InAlB2P4 (Pmm2) was studied in DFT-PBEsol, where its lowest q = 0 optical phonon frequency ν_opt (minus sign if imaginary) equals 80.49 cm-1, its average κ_L at room temperature equals 31.12 W/m-K and its mean phonon thermal conductivity κ_ph at room temperature, excluding phonon-isotope scattering equals 31.54 W/m-K.
Rh2CdHg3 (Cmmm) (-3% uniaxial strain along [010]) was studied in DFT-PBEsol, where its lowest q = 0 optical phonon frequency ν_opt (minus sign if imaginary) equals 72.71 cm-1.
BaMg2As2 (I4/mmm) was studied in DFT-PBEsol, where its lowest q = 0 optical phonon frequency ν_opt (minus sign if imaginary) equals 54.40 cm-1, its average κ_L at room temperature equals 2.815 W/m-K, its phonon thermal conductivity κ_ph in the plane normal to c at room temperature equals 3.488 W/m-K and its mean phonon thermal conductivity κ_ph at room temperature, excluding phonon-isotope scattering equals 2.968 W/m-K.
As measured, unstrained Ca2SiO4 (β (larnite), P21/c) has a refractive index of 1.715 (at 589 nm). K2NiF4-type Ca2SiO4 (I4/mmm) (+1.6% uniaxial strain along [110]) was studied in r²SCAN+D4, where its lowest q = 0 optical phonon frequency ν_opt (minus sign if imaginary) equals 191.5 cm-1, its mean high-frequency relative permittivity equals 3.498 and its orientationally averaged refractive index in the long-wavelength limit equals 1.870.
Within rev-vdW-DF2, AuS2I (C2221) is found to have a lowest q = 0 optical phonon frequency ν_opt (minus sign if imaginary) of 21.86 cm-1.
Pb2Ge2SeSTe2 (Pm) was studied in PET-MAD-S 1.6 (machine-learned potential) (remark: doubtful: the cells may differ in a second way, such as a distortion that only some of them made, so their differences needn't come from the stated change), where its lowest q = 0 optical phonon frequency ν_opt (minus sign if imaginary) equals 40.86 cm-1.
Within rigid-ion Morse (force field), Ruddlesden-Popper Ba2ZrO4 (I4/mmm) (under biaxial strain of -3% in the (001) plane) is found to have a lowest q = 0 optical phonon frequency ν_opt (minus sign if imaginary) of 86.07 cm-1.
ZrW2S5Se (Cm) was studied in r²SCAN+rVV10, where its lowest q = 0 optical phonon frequency ν_opt (minus sign if imaginary) equals 58.17 cm-1.
CaMnCr4Se8 (F-43m) was studied in PET-OMat-S (machine-learned potential), where its lowest q = 0 optical phonon frequency ν_opt (minus sign if imaginary) equals 74.41 cm-1.
AlC2 (P6/mmm) (same cell size and shape as AlB2) was studied in DFT (LDA), where its lowest q = 0 optical phonon frequency ν_opt (minus sign if imaginary) equals -1091 cm-1.
Within MACE-MPA-0 (machine-learned potential), LaRhNiP2 (I-4m2) is found to have a lowest q = 0 optical phonon frequency ν_opt (minus sign if imaginary) of 85.24 cm-1.
ScAg (Cmcm) was studied in DFT-HSE06, where its lowest q = 0 optical phonon frequency ν_opt (minus sign if imaginary) equals 89.90 cm-1.
WPt2 (Immm) (under biaxial strain of +3% in the (001) plane) was studied in DFT-HSE06, where its lowest q = 0 optical phonon frequency ν_opt (minus sign if imaginary) equals 93.46 cm-1.
Ca2BiNbO6 (R-3) was studied in DFT-PBEsol, where its lowest q = 0 optical phonon frequency ν_opt (minus sign if imaginary) equals 73.29 cm-1, its mean high-frequency relative permittivity equals 5.958, its orientationally averaged refractive index in the long-wavelength limit equals 2.441 and its birefringence n_∥ − n_⊥ relative to the optic axis equals -0.015.
Nb3CrC4 (Pm-3m) ((001)-plane biaxial strain: +2%, cell clamped out of plane) was studied in DFT-PBEsol, where its lowest q = 0 optical phonon frequency ν_opt (minus sign if imaginary) equals 153.7 cm-1.
Within PET-OMAD-S (machine-learned potential), LaPt2As2 (I4/mmm) is found to have a lowest q = 0 optical phonon frequency ν_opt (minus sign if imaginary) of 52.83 cm-1.